Ru(acac)2(CO)2 adsorbed on Ru(10-15) precovered with 5.9 NH per nm² (1.69 nm² cell, acac: acetylacetonate) was studied in rev-vdW-DF2 (remark: the search may have missed a lower arrangement of the layer), where its d_min(Ru_ads-Ru_surf) equals 2.68 angstrom, its shortest C–Ru bond length between adsorbate and surface equals 1.98 angstrom, its shortest O–Ru bond length between adsorbate and surface equals 2.17 angstrom, its longest C–C bond in the adsorbed species equals 1.51 angstrom, its max. Ru-O bond length (adsorbate) equals 2.11 angstrom and its max. C-O bond length (adsorbate) equals 1.30 angstrom.